Computed values

When Cs2TiI2Br4 (I4/mmm) is calculated with r²SCAN+rVV10, the formation energy is -1.6 eV per atom.

We ran GGA-PBE on MoPt₂ (Immm, No. 71) and found that its density is 17.49 g/cm³, its energy above competing phases is -70 meV/atom, its cohesive energy is 6.17 eV/atom and its states at Fermi level is 0.65 per eV per atom.

We ran HSE on Pb₂OI₂ (Ibam, No. 72) and found that its calculated least direct gap is 2.98 eV.

We ran r²SCAN+U fit to orders, mean field on NaV₂Br₆ (Fdd2, No. 43) (transition: Curie) and found that its mean-field Curie temperature by the fit to orders is 118 K.

When NaLiS (P-43m) is calculated with r²SCANh, the formation energy is -1.4 eV per atom.

We ran r²SCAN+rVV10 on PbTaS₂ (P6₃/mmc, No. 194) and found that its volume is 22 Å³ per atom.

We ran r²SCAN on Fe₂Ir (I4/mmm, No. 139) and found that its formation energy is -0.2 eV per atom.

When LaWRu₄Ge₃ (I4mm, No. 107) is calculated with r²SCAN, the magnetic moment is 0.0 μB per atom.

When Cd2SnGeAs4 (I-4) is calculated with r²SCAN+rVV10, the volume is 26 Å³ per atom.

We ran r²SCAN on LuScPtZn (P4/nmm) and found that its shear modulus is 44 GPa and its Young's modulus is 117 GPa.

When La2CrO6 (Ccce) is calculated with r²SCAN, the magnetic moment is 0.0 μB per atom.

We ran r²SCAN on NaCuFe₂Se₃S (P1, No. 1) and found that its density is 4.05 g/cm³, its energy above competing phases is 22 meV/atom and its cohesive energy is 3.70 eV/atom.

When Tl₂SiP₂ (Ibam, No. 72) is calculated with r²SCAN, the formation energy is 0.0 eV per atom.

We ran r²SCAN+U on K₂NaCrO₄ (I4̄, No. 82) and found that its volume is 16 Å³ per atom.

When Zn₂ScF₇ (I4/mmm, No. 139) is calculated with r²SCAN, the calculated band gap is 6.0 eV.

We ran r²SCAN on Gd₂Bi₄O₉ (P4₂/mcm, No. 132) and found that its density is 8.48 g/cm³, its energy above competing phases is 67 meV/atom and its cohesive energy is 4.91 eV/atom.

We ran GGA-PBE on YPtSb (F-43m) and found that its formation energy is -1.2 eV per atom.

We ran GGA-PBE on CsTl₄Br₅ (P4/m, No. 83) and found that its volume is 35 Å³ per atom.

We ran r²SCAN on YNi8BeSi4 (I4/mcm) and found that its volume is 12 Å³ per atom.

We ran r²SCAN on Li2PdF5 (Cc) and found that its formation energy is -2.3 eV per atom.

We ran HSE on Cs₄BiSbCl₁₂ (R3̄m, No. 166) and found that its calculated least direct gap is 1.37 eV.

We ran GGA-PBE on Nb₃NiB₃ (Cmcm, No. 63) and found that its calculated band gap is 0.0 eV.

We ran r²SCAN on Y₄MgCu₂Bi (I4/mcm, No. 140) and found that its volume is 25 Å³ per atom.

When LuNi₄In (F4̄3m, No. 216) (element: H) is calculated with r²SCAN, the mean binding energy of H in the voids is 0.16 eV per atom, the swelling on filling with H is 5.4 %, the H atoms taken up per formula unit is 1, the energy above rivals once filled with H is 17 meV per atom and the size of the change of volume for each H atom added is 4.5 Å³.